When manganese aluminum(101) (P4/mmm) (10.7 Å film) is calculated with PBEsol, the near-Fermi-level density of states (DOS, window half-width ≈ 0.2 eV) is 0.685 states/eV per atom, the spin polarization P close to the Fermi level is -38.85 % and the highest spin magnetic moment among all atomic sites is 2.728 Bohr magnetons.
When alpha-molybdenum monoboride(100) (6.2 Å film) is calculated with HSE12s, the WF is 4.29 eV.
We ran PBEsol on Au12Cu3Zn (P4/mmm) (remark: doubtful) and found that its near-Fermi-level density of states (DOS, window half-width ≈ 0.4 eV) is 0.319 states/eV per atom.
We ran PBEsol on AgZn4(001) (C2/m) (11.6 Å film) and found that its near-Fermi-level density of states (DOS, window half-width ≈ 0.2 eV) is 0.253 states/eV per atom.
When a P_{i}[0] center in BaPdP (P2_13) (24-atom cell) is calculated with r2SCAN, the near-Fermi-level density of states (DOS, window half-width ≈ 0.4 eV) is 0.405 states/eV per atom.
We ran rVV10 on a Ga_{S} center (site 2 of 3) in zirconium trisulphide (P2_1/m) (1 in 36) and found that its a is 5.196 Å, its b lattice parameter is 3.656 Å, its cell length c is 9.322 Å, its average distance from the impurity site to its closest neighbour is 2.566 Å and its atomic volume change ΔΩ/Ω0 is 1.588 %.
We ran PBEsol on a V_{O}[0] center (site 3 of 4) in UPb2TeO8 (P2_1/c) (24-atom cell) and found that its calculated widest band gap in the vicinity of the Fermi level is 1.798 eV and its calculated energy of the lowest unoccupied state relative to the highest occupied state is 0.000 eV.
We ran r2SCAN on a Ti_{Zr} center in Hf4ZrCu (P4/mmm) (1 in 4) and found that its substitution energy is 0.24 eV.
When a neutral Pd vacancy (site 2 of 2) in Ba5Pd2Sn (Fmmm) (32-atom cell) is calculated with MS1 (remark: doubtful: the moment doesn't fit the electron count, so bands are partly filled on this k-mesh), the net spin magnetisation per cell is 1.497 Bohr magnetons and the highest spin magnetic moment among all atomic sites is 0.028 Bohr magnetons.
We ran HSE06 on the (11-20) surface of MgPbSnSe3 (P3m1) (6.2 Å film) and found that its ionization energy is 4.86 eV.
When a (110) film of MgCu5 (about 10 Å thick ({311} on the underlying cubic axes), with Pd for the outermost Cu) is calculated with r2SCAN, the WF is 4.62 eV.
We ran SevenNet-0 (machine-learned potential) on a Li_{Ag} center in silver thioaluminate (P3m1) (1 in 9) and found that its substitution energy is -1.96 eV.
We ran r2SCAN on Al substituting for Pt in Rh2Pt (P-3m1) (1 in 9) and found that its a is 2.716 Å, its cell length c is 6.659 Å, its avg. dopant–NN distance (12 neighbors) is 2.691 Å and its atomic volume change ΔΩ/Ω0 is -0.626 %.
We ran BEEF-vdW on an O_{i}[0] center in Ag6Cu5Al (Amm2) (36-atom cell, from the pure elements) (remark: doubtful: it includes the strain energy of another functional's geometry) and found that its E_form is -2.00 eV.
When a P_{N} center (site 2 of 3) in Ga6Al2N3As5 (P1) (1 in 6) is calculated with HSE06, the calculated energy of the lowest unoccupied state relative to the highest occupied state is 0.000 eV.
We ran HSE06 on Ru substituting for Fe in FeCo2 (P-3m1) (1 in 12) (remark: doubtful: the run may have ended in a false, metastable or unconverged electronic or spin state) and found that its near-Fermi-level density of states (DOS, window half-width ≈ 0.4 eV) is 0.229 states/eV per atom, its spin polarization P close to the Fermi level is -0.16 % and its net spin magnetisation per cell is 83.31 Bohr magnetons.
We ran r2SCAN+D3(BJ) on ZrTi2SnSe8 (P2) and found that its mean nearest-neighbour (NN) distance of tin for a coordination number of 6 is 2.701 Å and its mean nearest-neighbour (NN) distance of titanium for a coordination number of 6 is 2.574 Å.
When PtPd4Ni4 (I4/mmm) is calculated with EAM (force field), the VRH shear modulus G is 52.61 GPa, the isotropic Young's modulus in the Voigt–Reuss–Hill (VRH) scheme is 143.3 GPa, the single-crystal elastic constant C11 is 259.7 GPa, the single-crystal elastic constant C12 is 107.5 GPa, the single-crystal elastic constant C13 is 154.8 GPa and the single-crystal elastic constant C33 is 204.8 GPa.
When Sr2Au2Ge3 (Cmcm) is calculated with r2SCAN, the a is 4.645 Å, the b lattice parameter is 19.43 Å, the cell length c is 7.142 Å, the D_calc is 8.112 g/cm³, the nearest-neighbor distance averaged over all atoms is 2.772 Å and the minimum distance between any two atoms is 2.454 Å.
When YSc2Rh3 (P4/mmm) is calculated with HSE06, the near-Fermi-level density of states (DOS, window half-width ≈ 0.4 eV) is 0.298 states/eV per atom.
We ran PBEsol on EuAuAs(11-20) (P6_3/mmc) (6.6 Å film) and found that its surface energy γ is 0.98 J/m^2.
We ran r2SCAN on PtCu4(110) (I4/mmm) (7.7 Å film) and found that its surface energy γ is 1.81 J/m^2.
When Sn substituting for Al (site 2 of 2) in ScAl2B3N6 (Cm) (1 in 6) is calculated with HSE06, the a is 11.15 Å, the b lattice parameter is 2.874 Å, the cell length c is 6.726 Å, the avg. dopant–NN distance (4 neighbors) is 2.027 Å and the atomic volume change ΔΩ/Ω0 is 2.638 %.
We ran optB88-vdW on CrRh5(10-10) (P-62m) (8.0 Å film) and found that its WF is 4.47 eV.
We ran WC on CaPd4Bi2(100) (P4_2/mnm) (8.0 Å film) and found that its near-Fermi-level density of states (DOS, window half-width ≈ 0.2 eV) is 0.482 states/eV per atom.
We ran SOGGA on Ti4RuIr7Al4 (Amm2) (middle pair) (remark: doubtful: it includes the strain energy of another functional's geometry) and found that its E_int of the pair (< 0 for attraction) is -0.051 eV.
When an Au_{Ni} center in CaYNi4Si4 (Cmmm) (1 in 12) is calculated with PBEsol, the near-Fermi-level density of states (DOS, window half-width ≈ 0.4 eV) is 0.613 states/eV per atom.
When BaAuSn(11-20) (P6_3/mmc) (7.0 Å film) is calculated with HSE06 (remark: doubtful), the near-Fermi-level density of states (DOS, window half-width ≈ 0.2 eV) is 0.822 states/eV per atom.
When a Sn_{Ge} center in CaGe2P2 (R-3m) (1 in 14) is calculated with r2SCAN+rVV10, the near-Fermi-level density of states (DOS, window half-width ≈ 0.4 eV) is 0.101 states/eV per atom.
When AgCuAl2Se4 (I-42m) is calculated with PBEsol, the lowest zone-center optical phonon frequency (negative if imaginary) is 51.14 1/cm.
We ran HSE06 on PdNiAuIn2(11-20) (P3m1) (4.4 Å film) and found that its WF is 4.28 eV.
When a sheet of CaBi2O4 (R-3m) (1 layer) is calculated with LDA (remark: doubtful), the harmonic average of the effective mass of holes over crystal directions is 2.468 m_0.